DFT results

Task: estimate the PBEsol ΔSCF on r2SCAN+rVV10 geometries result for a surface Ir atom (bonded to 9 Ir, and to N of the adsorbate; level with the adsorbate-free surface's top heavy atom; one of 3 alike) beside the adsorbed product of the step N2H4 → NHNH2* + H* (N2H4 dissociates at a bond to H) on clean Ir(111) surface (coverage 0.98 × 10¹⁴ cm⁻²) (remark: the product may have lower forms).
Answer: iridium 4f7/2 electron binding energy below the Fermi level after calibration against a single experimental peak 60.66 eV and Ir 4f7/2 relative binding energy (substrate line set to zero) -0.15 eV